First-principles data

When Ti4AuSnC2 (P-6m2, No. 187) is calculated with r2SCAN meta-GGA, the interband imaginary permittivity ε″ at 0.5 eV is 36, the interband imaginary permittivity ε″ at 0.75 eV is 44, the interband imaginary permittivity ε″ at 1 eV is 54, the interband imaginary permittivity ε″ at 1.25 eV is 33, the interband imaginary permittivity ε″ at 1.5 eV is 23 and the interband imaginary permittivity ε″ at 2 eV is 22.
We ran r2SCAN meta-GGA on Y2Ni3RhGa4 (P-4m2, No. 115) and found that its interband imaginary permittivity ε″ at 3 eV is 8.8 and its interband imaginary permittivity ε″ at 5 eV is 6.2.
We ran r2SCAN meta-GGA on Y6C2NSe3 (C2/m, No. 12) and found that its interband imaginary permittivity ε″ at 0.5 eV is 0.68, its interband imaginary permittivity ε″ at 0.75 eV is 0.19, its interband imaginary permittivity ε″ at 1 eV is 0.06, its interband imaginary permittivity ε″ at 1.25 eV is 0.03, its interband imaginary permittivity ε″ at 1.5 eV is 0.20 and its interband imaginary permittivity ε″ at 2 eV is 4.8.
We ran r2SCAN meta-GGA on CaIrP (P213, No. 198) and found that its interband imaginary permittivity ε″ at 0.5 eV is 22, its interband imaginary permittivity ε″ at 0.75 eV is 23, its interband imaginary permittivity ε″ at 1 eV is 28, its interband imaginary permittivity ε″ at 1.25 eV is 29, its interband imaginary permittivity ε″ at 1.5 eV is 18 and its interband imaginary permittivity ε″ at 2 eV is 17.
When HfZr2IrAu2In3 (Amm2, No. 38) is calculated with r2SCAN meta-GGA, the interband imaginary permittivity ε″ at 3 eV is 12 and the interband imaginary permittivity ε″ at 5 eV is 9.7.
We ran r2SCAN meta-GGA on Co2AlGe2 (P-3m1, No. 164) and found that its interband imaginary permittivity ε″ at 0.5 eV is 31, its interband imaginary permittivity ε″ at 0.75 eV is 18, its interband imaginary permittivity ε″ at 1 eV is 12, its interband imaginary permittivity ε″ at 1.25 eV is 20, its interband imaginary permittivity ε″ at 1.5 eV is 20 and its interband imaginary permittivity ε″ at 2 eV is 17.
When Pd12Ga3Sn (P4/mmm, No. 123) is calculated with r2SCAN meta-GGA, the interband imaginary permittivity ε″ at 0.5 eV is 36, the interband imaginary permittivity ε″ at 0.75 eV is 23, the interband imaginary permittivity ε″ at 1 eV is 22, the interband imaginary permittivity ε″ at 1.25 eV is 30, the interband imaginary permittivity ε″ at 1.5 eV is 35 and the interband imaginary permittivity ε″ at 2 eV is 33.
When Ca3Au4Ge4 (Immm, No. 71) is calculated with r2SCAN meta-GGA, the interband imaginary permittivity ε″ at 0.5 eV is 54, the interband imaginary permittivity ε″ at 0.75 eV is 40, the interband imaginary permittivity ε″ at 1 eV is 25, the interband imaginary permittivity ε″ at 1.25 eV is 14, the interband imaginary permittivity ε″ at 1.5 eV is 8.6 and the interband imaginary permittivity ε″ at 2 eV is 8.8.
We ran r2SCAN meta-GGA on Ca3LaRh2 (C2/m, No. 12) and found that its interband imaginary permittivity ε″ at 3 eV is 11 and its interband imaginary permittivity ε″ at 5 eV is 4.3.
When La2Rh2O7 (Fd-3m, No. 227) is calculated with r2SCAN meta-GGA, the interband imaginary permittivity ε″ at 0.5 eV is 18, the interband imaginary permittivity ε″ at 0.75 eV is 8.3, the interband imaginary permittivity ε″ at 1 eV is 2.8, the interband imaginary permittivity ε″ at 1.25 eV is 0.90, the interband imaginary permittivity ε″ at 1.5 eV is 0.67 and the interband imaginary permittivity ε″ at 2 eV is 0.63.
When Sr4InP (P4/mmm) is calculated with r2SCAN meta-GGA, the interband imaginary permittivity ε″ at 0.5 eV is 4.5, the interband imaginary permittivity ε″ at 0.75 eV is 7.4, the interband imaginary permittivity ε″ at 1 eV is 7.9, the interband imaginary permittivity ε″ at 1.25 eV is 8.0, the interband imaginary permittivity ε″ at 1.5 eV is 8.7 and the interband imaginary permittivity ε″ at 2 eV is 5.8.
We ran r2SCAN meta-GGA on ordered Ba1.5Sr1.5Au2 (Amm2, No. 38) and found that its interband imaginary permittivity ε″ at 3 eV is 1.8 and its interband imaginary permittivity ε″ at 5 eV is 4.9.
We ran r2SCAN meta-GGA on TaRuPt2 (I4/mmm) and found that its interband imaginary permittivity ε″ at 3 eV is 28 and its interband imaginary permittivity ε″ at 5 eV is 11.
We ran r2SCAN meta-GGA on NbMnNi6 (P4/mmm, No. 123) and found that its interband imaginary permittivity ε″ at 3 eV is 21 and its interband imaginary permittivity ε″ at 5 eV is 7.1.
When CoAl12 (Im-3, No. 204) is calculated with r2SCAN meta-GGA, the interband imaginary permittivity ε″ at 3 eV is 19 and the interband imaginary permittivity ε″ at 5 eV is 3.5.
When Ca2Pt3CuSb4 (P-4m2, No. 115) is calculated with r2SCAN meta-GGA, the interband imaginary permittivity ε″ at 3 eV is 12 and the interband imaginary permittivity ε″ at 5 eV is 7.8.